Relaxed structures from a DFT study of Zr on Au's site at the 1/2⟨110⟩ 60° dislocation in Au (Fm-3m)

They can include metastable forms and reference structures, such as a clean host or a free molecule. Learned potentials proposed many of the starting structures, and made any amorphous part.

The defect in the dipole's cell (Au629Zr), relaxed in PBEsol with the first 426 atoms held:
630
Lattice="43.9403 0 -0.7218 1.2405 28.2963 0.7132 0 0 8.6613" pbc="T T T"
Au 20.598 1.246 -0.286
Au 27.482 3.318 -0.309
Au 32.586 3.256 -0.284
Au 22.343 3.484 -0.265
Au 42.462 10.467 -0.264
Au 44.093 12.923 -0.321
Au 37.706 3.279 -0.156
Au 29.203 5.614 -0.243
Au 34.266 5.583 -0.192
Au 24.117 5.735 -0.234
Au 30.933 7.942 -0.177
Au 25.957 8.037 -0.189
Au 40.888 8.031 -0.162
Au 41.219 1.049 -0.068
Au 39.33 5.637 -0.109
Au 35.922 7.942 -0.146
Au 42.842 3.41 -0.025
Au 19.93 20.302 0.224
Au 3.418 10.666 0.269
Au 1.867 8.208 0.388
Au 1.799 15.387 0.369
Au 20.11 27.293 0.397
Au 0.494 5.775 0.713
Au 44.384 24.811 0.692
Au 2.457 1.239 0.805
Au 4.097 3.591 0.917
Au 23.183 1.144 1.118
Au 7.662 1.351 1.085
Au 30.035 3.273 1.136
Au 18.012 1.334 1.193
Au 12.848 1.4 1.218
Au 35.143 3.259 1.212
Au 24.919 3.391 1.15
Au 19.751 3.582 1.217
Au 31.735 5.588 1.218
Au 26.666 5.664 1.198
Au 21.545 5.822 1.233
Au 5.761 5.899 1.224
Au 43.357 8.107 1.224
Au 40.011 10.398 1.245
Au 41.647 12.837 1.196
Au 43.294 15.285 1.17
Au 38.634 0.983 1.28
Au 9.334 3.659 1.262
Au 14.542 3.7 1.284
Au 36.798 5.597 1.295
Au 16.305 5.97 1.303
Au 33.429 7.931 1.283
Au 28.44 7.978 1.257
Au 38.409 7.977 1.301
Au 23.492 8.119 1.263
Au 18.646 8.322 1.307
Au 25.274 10.454 1.323
Au 43.805 1.14 1.448
Au 40.27 3.332 1.357
Au 41.872 5.698 1.374
Au 11.007 5.981 1.366
Au 9.122 8.33 1.445
Au 13.89 8.419 1.369
Au 20.42 10.669 1.357
Au 15.572 10.831 1.417
Au 22.11 13.006 1.426
Au 10.721 10.801 1.496
Au 12.356 13.234 1.533
Au 17.24 13.196 1.471
Au 18.917 15.545 1.533
Au 4.005 22.616 1.545
Au 2.067 27.171 1.468
Au 5.866 10.718 1.619
Au 7.485 13.149 1.627
Au 9.132 15.587 1.625
Au 14.023 15.634 1.564
Au 20.619 17.889 1.6
Au 10.79 18.008 1.618
Au 15.715 18.008 1.606
Au 7.477 20.34 1.625
Au 12.456 20.394 1.639
Au 9.081 22.722 1.625
Au 5.604 24.982 1.56
Au 7.237 27.334 1.633
Au 4.296 8.295 1.67
Au 4.246 15.476 1.737
Au 5.88 17.917 1.686
Au 2.531 20.204 1.712
Au 17.445 20.357 1.665
Au 14.144 22.739 1.703
Au 19.211 22.674 1.725
Au 10.732 25.063 1.705
Au 0.971 10.565 1.813
Au 2.598 13.026 1.765
Au 0.98 17.745 1.847
Au 20.953 24.951 1.775
Au 15.841 25.058 1.786
Au 22.688 27.201 1.808
Au 12.407 27.382 1.825
Au 17.54 27.356 1.858
Au 43.414 27.073 2.108
Au 1.488 3.501 2.22
Au 3.093 5.848 2.314
Au 5.052 1.319 2.366
Au 20.598 1.246 2.601
Au 10.262 1.38 2.627
Au 27.482 3.318 2.578
Au 32.586 3.256 2.603
Au 22.343 3.484 2.622
Au 6.723 3.623 2.591
Au 29.203 5.614 2.644
Au 42.462 10.467 2.623
Au 44.093 12.923 2.566
Au 44.024 20.101 2.555
Au 15.429 1.388 2.66
Au 37.706 3.279 2.731
Au 11.938 3.695 2.737
Au 17.148 3.66 2.698
Au 34.266 5.583 2.695
Au 24.117 5.735 2.653
Au 18.942 5.908 2.709
Au 30.933 7.942 2.711
Au 35.922 7.942 2.741
Au 25.957 8.037 2.698
Au 40.888 8.031 2.725
Au 21.054 8.219 2.725
Au 41.219 1.049 2.819
Au 39.33 5.637 2.779
Au 8.383 5.939 2.796
Au 13.651 5.997 2.784
Au 11.514 8.386 2.846
Au 16.263 8.397 2.781
Au 22.843 10.556 2.78
Au 17.998 10.77 2.828
Au 42.842 3.41 2.863
Au 13.146 10.839 2.897
Au 19.678 13.114 2.891
Au 14.798 13.238 2.943
Au 1.439 22.538 2.922
Au 3.031 24.902 2.941
Au 6.713 8.3 2.967
Au 8.297 10.752 2.992
Au 9.92 13.196 3.019
Au 11.576 15.624 3.033
Au 16.472 15.608 2.99
Au 18.173 17.963 3.049
Au 6.548 22.679 3.028
Au 4.653 27.264 2.984
Au 5.044 13.1 3.134
Au 6.69 15.538 3.118
Au 8.333 17.971 3.086
Au 13.252 18.023 3.052
Au 4.998 20.283 3.091
Au 19.93 20.302 3.111
Au 9.963 20.378 3.069
Au 14.952 20.387 3.098
Au 11.613 22.74 3.112
Au 8.168 25.039 3.072
Au 3.418 10.666 3.156
Au 3.428 17.845 3.199
Au 16.676 22.719 3.165
Au 18.393 25.019 3.232
Au 13.289 25.069 3.204
Au 9.827 27.364 3.191
Au 1.867 8.208 3.275
Au 1.799 15.387 3.256
Au 20.11 27.293 3.284
Au 14.975 27.384 3.3
Au 0.494 5.775 3.6
Au 44.384 24.811 3.579
Au 2.457 1.239 3.692
Au 4.097 3.591 3.804
Au 23.183 1.144 4.005
Au 7.662 1.351 3.972
Au 30.035 3.273 4.023
Au 24.919 3.391 4.037
Au 18.012 1.334 4.08
Au 12.848 1.4 4.105
Au 35.143 3.259 4.099
Au 19.751 3.582 4.104
Au 9.334 3.659 4.149
Au 31.735 5.588 4.105
Au 26.666 5.664 4.085
Au 21.545 5.822 4.12
Au 5.761 5.899 4.111
Au 28.44 7.978 4.144
Au 43.357 8.107 4.111
Au 40.011 10.398 4.132
Au 41.647 12.837 4.083
Au 43.294 15.285 4.057
Au 38.634 0.983 4.167
Au 40.27 3.332 4.244
Au 14.542 3.7 4.171
Au 36.798 5.597 4.182
Au 16.305 5.97 4.191
Au 33.429 7.931 4.17
Au 38.409 7.977 4.188
Au 23.492 8.119 4.15
Au 18.646 8.322 4.194
Au 25.274 10.454 4.21
Au 20.42 10.669 4.245
Au 43.805 1.14 4.335
Au 41.872 5.698 4.261
Au 11.007 5.981 4.253
Au 9.122 8.33 4.332
Au 13.89 8.419 4.257
Au 15.572 10.831 4.304
Au 22.11 13.006 4.313
Au 10.721 10.801 4.383
Au 12.356 13.234 4.42
Au 17.24 13.196 4.358
Au 18.917 15.545 4.42
Au 4.005 22.616 4.433
Au 5.604 24.982 4.447
Au 2.067 27.171 4.355
Au 5.866 10.718 4.506
Au 7.485 13.149 4.514
Au 9.132 15.587 4.512
Au 14.023 15.634 4.451
Au 20.619 17.889 4.487
Au 10.79 18.008 4.505
Au 15.715 18.008 4.493
Au 7.477 20.34 4.512
Au 12.456 20.394 4.526
Au 9.081 22.722 4.512
Au 7.237 27.334 4.52
Au 4.296 8.295 4.557
Au 4.246 15.476 4.624
Au 5.88 17.917 4.573
Au 2.531 20.204 4.599
Au 17.445 20.357 4.552
Au 14.144 22.739 4.59
Au 19.211 22.674 4.612
Au 10.732 25.063 4.592
Au 0.971 10.565 4.7
Au 2.598 13.026 4.652
Au 0.98 17.745 4.734
Au 20.953 24.951 4.662
Au 15.841 25.058 4.673
Au 22.688 27.201 4.695
Au 12.407 27.382 4.712
Au 17.54 27.356 4.746
Au 43.414 27.073 4.996
Au 1.488 3.501 5.107
Au 3.093 5.848 5.201
Au 5.052 1.319 5.253
Au 44.024 20.101 5.442
Au 20.598 1.246 5.488
Au 10.262 1.38 5.514
Au 15.429 1.388 5.547
Au 27.482 3.318 5.465
Au 32.586 3.256 5.49
Au 22.343 3.484 5.51
Au 6.723 3.623 5.478
Au 29.203 5.614 5.531
Au 24.117 5.735 5.54
Au 42.462 10.467 5.51
Au 44.093 12.923 5.453
Au 37.706 3.279 5.618
Au 11.938 3.695 5.624
Au 17.148 3.66 5.586
Au 34.266 5.583 5.582
Au 18.942 5.908 5.596
Au 30.933 7.942 5.598
Au 35.922 7.942 5.628
Au 25.957 8.037 5.586
Au 40.888 8.031 5.612
Au 21.054 8.219 5.612
Au 41.219 1.049 5.706
Au 39.33 5.637 5.666
Au 8.383 5.94 5.683
Au 13.651 5.997 5.671
Au 11.514 8.386 5.733
Au 16.263 8.397 5.668
Au 22.843 10.556 5.667
Au 17.998 10.77 5.715
Au 42.842 3.41 5.75
Au 13.145 10.839 5.784
Au 19.678 13.114 5.778
Au 14.798 13.238 5.83
Au 1.439 22.538 5.809
Au 3.031 24.902 5.828
Au 6.713 8.3 5.855
Au 8.297 10.752 5.879
Au 9.92 13.196 5.906
Au 11.576 15.624 5.92
Au 16.472 15.608 5.877
Au 13.252 18.023 5.939
Au 18.173 17.963 5.936
Au 6.548 22.679 5.916
Au 4.653 27.264 5.871
Au 3.418 10.666 6.043
Au 5.044 13.1 6.021
Au 6.69 15.538 6.005
Au 8.333 17.971 5.973
Au 4.998 20.283 5.978
Au 19.93 20.302 5.998
Au 9.963 20.378 5.956
Au 14.952 20.387 5.985
Au 11.613 22.74 5.999
Au 8.168 25.039 5.959
Au 1.799 15.387 6.143
Au 3.428 17.845 6.086
Au 16.676 22.719 6.052
Au 18.393 25.019 6.119
Au 13.289 25.069 6.091
Au 9.827 27.364 6.078
Au 1.867 8.208 6.162
Au 20.11 27.293 6.171
Au 14.975 27.384 6.187
Au 0.494 5.775 6.487
Au 44.384 24.811 6.466
Au 2.457 1.239 6.579
Au 4.097 3.591 6.692
Au 23.183 1.144 6.893
Au 7.662 1.351 6.859
Au 30.035 3.273 6.91
Au 24.919 3.391 6.925
Au 43.294 15.285 6.944
Au 18.012 1.334 6.968
Au 12.848 1.4 6.992
Au 35.143 3.259 6.987
Au 19.751 3.582 6.991
Au 9.334 3.659 7.037
Au 31.735 5.588 6.992
Au 26.666 5.664 6.973
Au 21.545 5.822 7.007
Au 5.761 5.899 6.998
Au 28.44 7.978 7.031
Au 23.492 8.119 7.038
Au 43.357 8.107 6.999
Au 40.011 10.398 7.019
Au 41.647 12.837 6.971
Au 38.634 0.983 7.053
Au 40.27 3.332 7.131
Au 14.542 3.7 7.058
Au 36.798 5.597 7.069
Au 41.872 5.698 7.149
Au 11.007 5.981 7.14
Au 16.305 5.97 7.078
Au 33.429 7.931 7.057
Au 38.409 7.977 7.075
Au 18.646 8.322 7.081
Au 13.89 8.419 7.144
Au 25.274 10.454 7.098
Au 20.42 10.669 7.131
Au 43.805 1.14 7.223
Au 9.122 8.33 7.219
Au 15.572 10.831 7.191
Au 22.11 13.006 7.2
Au 17.24 13.196 7.245
Au 2.067 27.171 7.242
Au 10.721 10.801 7.27
Au 12.356 13.234 7.307
Au 18.917 15.545 7.307
Au 14.023 15.634 7.338
Au 4.005 22.616 7.32
Au 5.604 24.982 7.334
Au 4.296 8.295 7.444
Au 5.866 10.718 7.393
Au 7.485 13.149 7.402
Au 9.132 15.587 7.399
Au 20.619 17.889 7.374
Au 10.79 18.008 7.392
Au 15.715 18.008 7.38
Au 7.477 20.34 7.399
Au 12.456 20.394 7.413
Au 17.445 20.357 7.439
Au 9.081 22.722 7.399
Au 7.237 27.334 7.407
Au 2.598 13.026 7.539
Au 4.246 15.476 7.511
Au 5.88 17.917 7.461
Au 2.531 20.204 7.486
Au 14.144 22.739 7.477
Au 19.211 22.674 7.499
Au 20.953 24.951 7.549
Au 10.732 25.063 7.479
Au 0.971 10.565 7.586
Au 0.98 17.745 7.621
Au 15.841 25.058 7.56
Au 22.688 27.201 7.582
Au 12.407 27.382 7.599
Au 17.54 27.356 7.633
Au 43.414 27.073 7.883
Au 1.488 3.502 7.994
Au 5.052 1.319 8.14
Au 3.093 5.848 8.088
Au 44.024 20.101 8.33
Au 10.262 1.38 8.401
Au 15.429 1.388 8.434
Au 6.723 3.623 8.365
Au 11.938 3.695 8.511
Au 17.148 3.66 8.472
Au 18.942 5.908 8.483
Au 21.054 8.219 8.499
Au 8.383 5.939 8.569
Au 13.651 5.997 8.558
Au 11.514 8.386 8.62
Au 16.263 8.397 8.555
Au 22.843 10.556 8.554
Au 17.998 10.77 8.602
Au 6.713 8.3 8.741
Au 13.146 10.839 8.671
Au 19.678 13.114 8.665
Au 14.798 13.238 8.717
Au 1.439 22.538 8.695
Au 3.031 24.902 8.715
Au 8.297 10.752 8.766
Au 9.92 13.196 8.793
Au 11.576 15.624 8.807
Au 16.472 15.608 8.764
Au 13.252 18.023 8.826
Au 18.173 17.963 8.823
Au 9.963 20.378 8.843
Au 6.548 22.679 8.802
Au 8.168 25.039 8.846
Au 4.653 27.264 8.757
Au 5.044 13.1 8.908
Au 6.69 15.538 8.892
Au 8.333 17.971 8.86
Au 4.998 20.283 8.865
Au 14.952 20.387 8.872
Au 11.613 22.74 8.886
Au 16.676 22.719 8.939
Au 3.428 17.845 8.973
Au 18.393 25.019 9.006
Au 13.289 25.069 8.977
Au 9.827 27.364 8.965
Au 14.975 27.384 9.074
Au 30.898 0.949 -0.377
Au 25.76 1.048 -0.359
Au 36.049 0.959 -0.276
Au 37.558 10.346 -0.157
Au 39.203 12.778 -0.186
Au 40.847 15.213 -0.2
Au 42.472 17.645 -0.219
Au 32.637 10.304 -0.127
Au 27.72 10.374 -0.125
Au 29.423 12.726 -0.065
Au 34.316 12.697 -0.105
Au 35.972 15.118 -0.088
Au 37.6 17.564 -0.06
Au 24.541 12.892 -0.036
Au 31.097 15.096 -0.017
Au 26.216 15.224 0.033
Au 32.746 17.503 0.031
Au 39.185 20.019 -0.033
Au 21.352 15.451 0.073
Au 27.889 17.56 0.097
Au 23.047 17.787 0.142
Au 29.605 19.925 0.148
Au 34.393 19.922 0.089
Au 37.491 22.375 0.123
Au 24.826 20.127 0.201
Au 32.237 22.345 0.153
Au 26.942 22.429 0.212
Au 33.948 24.644 0.194
Au 28.728 24.672 0.216
Au 21.76 22.611 0.271
Au 39.15 24.695 0.317
Au 23.53 24.862 0.303
Au 30.44 26.95 0.265
Au 35.621 26.948 0.293
Au 25.273 27.096 0.323
Au 40.819 27 0.543
Au 42.774 22.471 0.577
Au 33.469 0.942 1.094
Au 28.328 0.987 1.061
Au 30.175 10.324 1.317
Au 35.101 10.309 1.306
Au 36.761 12.728 1.305
Au 38.408 15.165 1.304
Au 40.029 17.597 1.315
Au 41.605 20.022 1.267
Au 31.869 12.694 1.363
Au 26.979 12.793 1.391
Au 33.538 15.075 1.401
Au 35.177 17.508 1.438
Au 28.656 15.139 1.453
Au 23.784 15.338 1.497
Au 30.316 17.498 1.519
Au 32.004 19.92 1.534
Au 36.802 19.982 1.498
Au 25.468 17.671 1.565
Au 27.211 20.017 1.632
Au 34.883 22.345 1.564
Au 29.555 22.369 1.619
Au 22.381 20.225 1.654
Au 40.114 22.42 1.676
Au 24.326 22.525 1.693
Au 31.319 24.655 1.651
Au 36.543 24.663 1.657
Au 26.121 24.76 1.705
Au 33.026 26.933 1.705
Au 27.855 27.007 1.73
Au 38.21 26.969 1.827
Au 41.775 24.728 1.985
Au 30.899 0.945 2.51
Au 25.76 1.05 2.529
Au 36.046 0.957 2.611
Au 37.558 10.345 2.73
Au 39.203 12.776 2.701
Au 40.848 15.213 2.687
Au 42.475 17.646 2.667
Au 32.637 10.302 2.76
Au 27.719 10.374 2.761
Au 29.422 12.726 2.822
Au 34.32 12.679 2.785
Au 35.973 15.116 2.8
Au 37.6 17.562 2.826
Au 24.541 12.891 2.85
Au 31.1 15.093 2.872
Au 26.217 15.225 2.919
Au 32.751 17.493 2.919
Au 39.217 20.019 2.853
Au 21.353 15.451 2.961
Au 27.888 17.568 2.984
Au 23.049 17.786 3.03
Au 29.619 19.942 3.026
Au 34.382 19.937 2.97
Au 32.218 22.348 3.026
Au 37.499 22.379 3.009
Au 24.791 20.125 3.086
Au 26.923 22.436 3.101
Au 33.931 24.635 3.077
Au 28.719 24.683 3.11
Au 21.755 22.608 3.159
Au 39.154 24.698 3.204
Au 23.529 24.861 3.191
Au 35.611 26.942 3.181
Au 30.426 26.972 3.151
Au 25.273 27.097 3.212
Au 40.82 27 3.429
Au 42.777 22.47 3.465
Au 33.468 0.943 3.983
Au 28.328 0.984 3.957
Au 30.175 10.324 4.205
Au 35.101 10.306 4.199
Au 31.869 12.693 4.25
Au 36.761 12.729 4.193
Au 38.409 15.166 4.192
Au 40.029 17.598 4.201
Au 41.61 20.022 4.167
Au 26.979 12.793 4.279
Au 28.656 15.14 4.34
Au 33.537 15.086 4.281
Au 35.174 17.514 4.32
Au 23.785 15.337 4.385
Au 30.318 17.498 4.389
Au 36.799 19.981 4.354
Au 34.887 22.347 4.441
Au 25.468 17.671 4.454
Au 31.994 19.928 4.46
Au 27.203 20.014 4.487
Au 29.554 22.374 4.498
Au 31.319 24.66 4.517
Au 36.547 24.664 4.543
Au 22.382 20.226 4.555
Au 40.111 22.418 4.563
Au 24.33 22.525 4.58
Au 26.124 24.758 4.598
Au 33.025 26.932 4.595
Au 27.856 27.004 4.62
Au 38.212 26.969 4.714
Au 41.772 24.727 4.872
Au 30.897 0.948 5.397
Au 25.761 1.047 5.416
Au 36.05 0.959 5.499
Au 32.637 10.303 5.647
Au 37.559 10.346 5.617
Au 27.72 10.373 5.648
Au 39.203 12.778 5.589
Au 40.848 15.214 5.574
Au 42.472 17.644 5.555
Au 29.421 12.727 5.709
Au 34.316 12.698 5.669
Au 24.541 12.892 5.737
Au 35.972 15.119 5.685
Au 37.6 17.565 5.711
Au 39.184 20.02 5.741
Au 31.096 15.096 5.76
Au 26.217 15.223 5.807
Au 21.353 15.451 5.848
Au 32.743 17.512 5.813
Au 34.394 19.935 5.85
Au 27.89 17.561 5.872
Au 23.047 17.787 5.918
Au 29.597 19.93 5.901
Au 32.239 22.354 5.896
Au 37.488 22.376 5.898
Au 24.826 20.127 5.974
Au 26.947 22.428 5.993
Au 21.762 22.611 6.047
Au 33.951 24.645 5.96
Au 28.729 24.669 6.009
Au 30.439 26.949 6.039
Au 39.149 24.694 6.091
Au 23.531 24.861 6.078
Au 35.622 26.948 6.07
Au 25.273 27.096 6.099
Au 40.819 26.998 6.317
Au 42.775 22.469 6.352
Au 28.331 0.979 6.84
Au 33.468 0.944 6.87
Au 41.597 20.021 7.047
Au 30.176 10.325 7.091
Au 35.1 10.314 7.082
Au 31.87 12.695 7.136
Au 36.761 12.729 7.079
Au 38.407 15.167 7.079
Au 40.027 17.597 7.089
Au 26.975 12.788 7.166
Au 28.653 15.135 7.228
Au 33.534 15.093 7.169
Au 35.182 17.51 7.206
Au 23.785 15.338 7.272
Au 30.327 17.526 7.286
Au 25.468 17.671 7.34
Zr 31.996 19.94 7.323
Au 36.779 19.986 7.259
Au 34.847 22.336 7.338
Au 27.225 20.013 7.393
Au 22.395 20.228 7.435
Au 29.652 22.344 7.388
Au 31.349 24.65 7.415
Au 36.537 24.652 7.432
Au 40.11 22.418 7.451
Au 24.335 22.525 7.467
Au 26.126 24.757 7.482
Au 33.031 26.937 7.481
Au 27.859 27.004 7.506
Au 38.211 26.965 7.601
Au 41.772 24.727 7.758
